First-principles data

Within transition-state theory on rev-vdW-DF2//r²SCAN+rVV10, the reaction Ni(dmap)2 → C10H23N2NiO2* + H* (by C-H scission; Ni(dmap)2 = bis(1-dimethylamino-2-propoxo)nickel) on bare Ru(0001) (1.57 nm² cell, gas at 10 Pa) (remark: this method missed its lab check on sticking probabilities; its electronic state is in doubt; the adsorbed molecule has a nearly broken bond; with estimated vibrations) is found to have a base-10 logarithm of the per-site net rate in s⁻¹ at 150 °C, assuming no competing reactions of 4.2, a base-10 logarithm of the per-site net rate in s⁻¹ at 250 °C, assuming no competing reactions of 4.2, a base-10 logarithm of the per-site net rate in s⁻¹ at 350 °C, assuming no competing reactions of 4.1 and a base-10 logarithm of the per-site net rate in s⁻¹ at 450 °C, assuming no competing reactions of 4.1. The reaction O-H* + HfCp(NMe2)3 → O-Hf(NMe2)3* + CpH (HfCp(NMe2)3 = (cyclopentadienyl)tris(dimethylamido)hafnium) on native cobalt oxide, modelled as wurtzite CoO(0001) with 5.7 bridging OH/nm² (1.40 nm² surface unit cell, gas-phase pressure of 10 Pa) was studied in transition-state theory on rev-vdW-DF2//r²SCAN+rVV10 (remark: this method missed its lab check on sticking probabilities; a higher saddle may lie on the way; a lower path may exist; includes a rearrangement of the surface; this method nearly closes the oxide's gap; with estimated vibrations), where its base-10 logarithm of the per-site net rate in s⁻¹ at 150 °C, assuming no competing reactions equals -2.1, its base-10 logarithm of the per-site net rate in s⁻¹ at 250 °C, assuming no competing reactions equals -2.9, its base-10 logarithm of the per-site net rate in s⁻¹ at 350 °C, assuming no competing reactions equals -3.5 and its base-10 logarithm of the per-site net rate in s⁻¹ at 450 °C, assuming no competing reactions equals -3.8. The reaction [C4H10Si]H* + Hf(NMe2)4 → [C4H10Si]Hf(NMe2)3* + HNMe2 (Hf(NMe2)4 = tetrakis(dimethylamido)hafnium) at a full inhibitor layer of butylsilane (bound by SiH3(nBu) → SiC4H11* + ½ H2; 4.7 per nm²) on clean W(110) surface (1.48 nm² surface unit cell, gas-phase pressure of 10 Pa) was studied in transition-state theory on rev-vdW-DF2//r²SCAN+rVV10 (remark: not checked against measurements; from a constrained structure, not a true saddle; the final products' energy is unknown; with estimated vibrations), where its base-10 logarithm of the per-site net rate in s⁻¹ at 150 °C, assuming no competing reactions equals -61.7, its base-10 logarithm of the per-site net rate in s⁻¹ at 250 °C, assuming no competing reactions equals -51.2 and its base-10 logarithm of the per-site net rate in s⁻¹ at 350 °C, assuming no competing reactions equals -44.1. The reaction O-H* + Hf(NMe2)4 → O-Hf(NMe2)3* + HNMe2 (Hf(NMe2)4 = tetrakis(dimethylamido)hafnium) at a full inhibitor layer of (dimethylamino)trimethylsilane (bound by SiMe3(NMe2) + H* → SiC3H9* + C2H7N; 3.1 per nm²) on hydroxylated monoclinic HfO2(-111) surface with 2.3 terminal and 2.3 bridging OH groups per nm² (1.31 nm² surface unit cell, gas-phase pressure of 10 Pa) was studied in transition-state theory on rev-vdW-DF2//r²SCAN+rVV10 (remark: not checked against measurements; from a constrained structure, not a true saddle; the final products' energy is unknown; with estimated vibrations), where its base-10 logarithm of the per-site net rate in s⁻¹ at 150 °C, assuming no competing reactions equals -59.7, its base-10 logarithm of the per-site net rate in s⁻¹ at 250 °C, assuming no competing reactions equals -49.9 and its base-10 logarithm of the per-site net rate in s⁻¹ at 350 °C, assuming no competing reactions equals -43.3. The reaction [C5H7O2]* + RuCpEt(CO)2 → [C5H7O2]Ru(C5H5)Et(CO)* + CO (RuCpEt(CO)2 = dicarbonyl(cyclopentadienyl)(ethyl)ruthenium) at a full inhibitor layer of acetylacetone (enol) (bound by Hacac → C5H7O2* + ½ H2; 3.4 per nm²), less one molecule per cell, on bare TiN(100) surface (1.78 nm² surface unit cell, gas-phase pressure of 10 Pa) was studied in transition-state theory on r²SCAN+rVV10 (remark: not checked against measurements; from a constrained structure, not a true saddle; its electronic state is in doubt; other bonds change too; the final products' energy is unknown; with estimated vibrations), where its base-10 logarithm of the per-site net rate in s⁻¹ at 150 °C, assuming no competing reactions equals -35.2, its base-10 logarithm of the per-site net rate in s⁻¹ at 250 °C, assuming no competing reactions equals -28.9 and its base-10 logarithm of the per-site net rate in s⁻¹ at 350 °C, assuming no competing reactions equals -24.5. Within transition-state theory on ωB97M-V//r²SCAN+rVV10, the reaction OH* + Si(OH)(OtBu)3 → C12H27O4Si* + H2O (Si(OH)(OtBu)3 = tris(tert-butoxy)(hydroxy)silane) at a full inhibitor layer of (dimethylamino)trimethylsilane (bound by SiMe3(NMe2) + H* → SiC3H9* + C2H7N; 2.8 per nm²) on amorphous SiO2 with 4.1 OH per nm² (1.45 nm² cell, gas at 10 Pa) (remark: not checked against measurements; one patch of a glass that a learned potential made; the slab has a lower form; with estimated vibrations) is found to have a base-10 logarithm of the per-site net rate in s⁻¹ at 150 °C, assuming no competing reactions of -24.5, a base-10 logarithm of the per-site net rate in s⁻¹ at 250 °C, assuming no competing reactions of -20.4 and a base-10 logarithm of the per-site net rate in s⁻¹ at 350 °C, assuming no competing reactions of -17.6. The reaction Hf(NMe2)4 → C8H23HfN4* + H* (by C-H scission; Hf(NMe2)4 = tetrakis(dimethylamido)hafnium) at a full inhibitor layer of 1,3-diisopropylimidazol-2-ylidene (bound by IiPr → IiPr*; 1.3 per nm²), less one molecule per cell, on clean Cu(111) surface (1.48 nm² surface unit cell, gas-phase pressure of 10 Pa) was studied in transition-state theory on rev-vdW-DF2//r²SCAN+rVV10 (remark: not checked against measurements; an unconfirmed saddle; assumes that the H is carried off; no path to this product was searched; with estimated vibrations), where its base-10 logarithm of the per-site net rate in s⁻¹ at 150 °C, assuming no competing reactions equals -2.5, its base-10 logarithm of the per-site net rate in s⁻¹ at 250 °C, assuming no competing reactions equals -3.1 and its base-10 logarithm of the per-site net rate in s⁻¹ at 350 °C, assuming no competing reactions equals -3.4. The reaction MoF6 → MoF5* + F* at a full inhibitor layer of acetic acid (bound by AcOH → C2H3O* + O* + ½ H2; 3.9 per nm²) on clean Mo(110) surface (1.54 nm² surface unit cell, gas-phase pressure of 10 Pa) was studied in transition-state theory on rev-vdW-DF2//r²SCAN+rVV10 (remark: not checked against measurements; from a constrained structure, not a true saddle; other bonds change too; the adsorbed precursor is ionized, so this holds only at about one per cell; the product can fall back, so it assumes a further step that takes 1 s; with estimated vibrations), where its base-10 logarithm of the per-site net rate in s⁻¹ at 250 °C, assuming no competing reactions equals 1.2, its base-10 logarithm of the per-site net rate in s⁻¹ at 400 °C, assuming no competing reactions equals -1.9 and its base-10 logarithm of the per-site net rate in s⁻¹ at 550 °C, assuming no competing reactions equals -3.7. The reaction Mo(CO)6 → Mo(CO)5* + CO at a full inhibitor layer of octylphosphonic acid (bound by OctPO3H2 + NH2* → PC8H18O3* + NH3; 4.3 per nm²), less one molecule per cell, on amorphous Si3N4 with surface densities of 4.3 NH2 and 4.3 NH per nm² (1.16 nm² surface unit cell, gas-phase pressure of 10 Pa) was studied in transition-state theory on optB88-vdW//r²SCAN+rVV10 (remark: not checked against measurements; a structure isn't fully relaxed; from a constrained structure, not a true saddle; its edge-sharing tetrahedra may be unusually reactive; one patch of a glass that a learned potential made; the final products' energy is unknown; the reference layer relaxed to a lower form; the slab has a lower form; with estimated vibrations), where its base-10 logarithm of the per-site net rate in s⁻¹ at 150 °C, assuming no competing reactions equals -65.2, its base-10 logarithm of the per-site net rate in s⁻¹ at 250 °C, assuming no competing reactions equals -52.8 and its base-10 logarithm of the per-site net rate in s⁻¹ at 350 °C, assuming no competing reactions equals -44.3. The reaction Ru(EtCp)2 → Ru(EtCp)* + EtCp* (Ru(EtCp)2 = bis(ethylcyclopentadienyl)ruthenium) on amorphous Al2O3 with 7.2 F per nm² (1.11 nm² cell, gas at 10 Pa) was studied in transition-state theory on rev-vdW-DF2//r²SCAN+rVV10 (remark: this method missed its lab check on sticking probabilities; an unconfirmed saddle; crowded by its periodic images; one patch of a glass that a learned potential made; the product can fall back, so it assumes a further step that takes 1 s; the saddle may be that of another motion; the slab has a lower form; with estimated vibrations), where its base-10 logarithm of the per-site net rate in s⁻¹ at 150 °C, assuming no competing reactions equals -39.4, its base-10 logarithm of the per-site net rate in s⁻¹ at 250 °C, assuming no competing reactions equals -34.6, its base-10 logarithm of the per-site net rate in s⁻¹ at 350 °C, assuming no competing reactions equals -31.2 and its base-10 logarithm of the per-site net rate in s⁻¹ at 450 °C, assuming no competing reactions equals -28.8. The reaction Si-H* + Ru(tmm)(CO)3 → Si-Ru(CO)3(tmm·H)* (Ru(tmm)(CO)3 = tricarbonyl(trimethylenemethane)ruthenium) at a full inhibitor layer of (dimethylamino)trimethylsilane (bound by SiMe3(NMe2) + H* → SiC3H9* + C2H7N; 3.4 per nm²), less one molecule per cell, on OH/H-terminated Si(100)-(2×1) (one of each per dimer, all OH on the same side of the dimer row) (1.18 nm² surface unit cell, gas-phase pressure of 10 Pa) was studied in transition-state theory on HSE06-D3(BJ)//r²SCAN+rVV10 (remark: not checked against measurements; the product can fall back, so it assumes a further step that takes 1 s; with estimated vibrations), where its base-10 logarithm of the per-site net rate in s⁻¹ at 150 °C, assuming no competing reactions equals -28.4, its base-10 logarithm of the per-site net rate in s⁻¹ at 250 °C, assuming no competing reactions equals -24.0 and its base-10 logarithm of the per-site net rate in s⁻¹ at 350 °C, assuming no competing reactions equals -22.4. The reaction [C2H3O2]* + Ru(tmm)(CO)3 → [C2H3O2]Ru(tmm)(CO)2* + CO (Ru(tmm)(CO)3 = tricarbonyl(trimethylenemethane)ruthenium) at a full inhibitor layer of acetic acid (bound by AcOH → C2H3O2* + ½ H2; 7.2 per nm²) on clean Pt(111) surface (1.67 nm² surface unit cell, gas-phase pressure of 10 Pa) was studied in transition-state theory on rev-vdW-DF2//r²SCAN+rVV10 (remark: not checked against measurements; an unconfirmed saddle; with estimated vibrations), where its base-10 logarithm of the per-site net rate in s⁻¹ at 150 °C, assuming no competing reactions equals -23.0, its base-10 logarithm of the per-site net rate in s⁻¹ at 250 °C, assuming no competing reactions equals -19.0 and its base-10 logarithm of the per-site net rate in s⁻¹ at 350 °C, assuming no competing reactions equals -16.2. The reaction MoCl5 → MoCl4* + Cl* at a full inhibitor layer of aniline (bound by aniline + OH* → C6H6N* + H2O; 3.9 per nm²), less one molecule per cell, on amorphous Ta2O5 with 4.7 OH per nm² (1.27 nm² cell, gas at 10 Pa) was studied in transition-state theory on r²SCAN+rVV10 (remark: not checked against measurements; a product has no bond to the surface, and might desorb; an unconfirmed saddle; one patch of a glass that a learned potential made; the adsorbed precursor is ionized, so this holds only at about one per cell; the product can fall back, so it assumes a further step that takes 1 s; the slab has a lower form; with estimated vibrations), where its base-10 logarithm of the per-site net rate in s⁻¹ at 550 °C, assuming no competing reactions equals -9.0. Within transition-state theory on rev-vdW-DF2//r²SCAN+rVV10, the reaction Ru(PhEt)* + H2 → Ru(H2)* + PhEt on amorphous MoO3 with 4.1 OH per nm² (a model of molybdenum's native oxide), carrying the product of Ru(PhEt)(Et-chd) → Ru(PhEt)* + Et-chd (1.46 nm² surface unit cell, gas-phase pressure of 10 Pa) (remark: not checked against measurements; a lower path may exist; a structure isn't fully relaxed; from a constrained structure, not a true saddle; includes a rearrangement of the surface; its electronic state is in doubt; one patch of a glass that a learned potential made; the precursor's own reaction is doubtful; with estimated vibrations) is found to have a base-10 logarithm of the per-site net rate in s⁻¹ at 150 °C, assuming no competing reactions of -5.9, a base-10 logarithm of the per-site net rate in s⁻¹ at 250 °C, assuming no competing reactions of -3.7, a base-10 logarithm of the per-site net rate in s⁻¹ at 350 °C, assuming no competing reactions of -2.5 and a base-10 logarithm of the per-site net rate in s⁻¹ at 450 °C, assuming no competing reactions of -1.6. Within transition-state theory on r²SCAN+rVV10, the reaction [C4H9S]* + MoO2Cl2 → Cl* + [C4H9S]MoO2Cl at a full inhibitor layer of butanethiol (bound by BuSH → C4H9S* + ½ H2; 6.5 per nm²), less one molecule per cell, on bare NiAl(110) (0.92 nm² cell, gas at 10 Pa) (remark: not checked against measurements; from a constrained structure, not a true saddle; the adsorbed precursor is ionized, so this holds only at about one per cell; the products lie above the transition state; the reference layer relaxed to a lower form; the top may be a constrained point on the way into the layer; with estimated vibrations) is found to have a base-10 logarithm of the per-site net rate in s⁻¹ at 250 °C, assuming no competing reactions of 3.5, a base-10 logarithm of the per-site net rate in s⁻¹ at 400 °C, assuming no competing reactions of 3.6 and a base-10 logarithm of the per-site net rate in s⁻¹ at 550 °C, assuming no competing reactions of 3.1.